1. missing O atom near the interface of noncrystalline SiO2 with the β-Ga2O3(-201) surface, at a depth of 1.3 Å in amorphous SiO2 from interface 2, 2-fold coordinated by Si: TASK (remark: one site in one model; the same calculation in HSE06 missed its lab check) Fermi-level position of the +2/0 charge-state crossover above the β-Ga2O3 VBM 2.37 eV